First-principles data

Compound, Space group, Case, Functional, Work function [eV]
CsCl-type terbium bismuthide (321) surface, -, -, r2SCAN+rVV10, 3.6
Fe2CoSn3, Cmmm, (110) surface, r2SCAN, 4.3
Al3Co7 (510) surface, C2/m, -, r2SCAN, 4.9
Al3RuNd2 (10-10) surface, P6_3/mmc, -, r2SCAN+rVV10, 3.0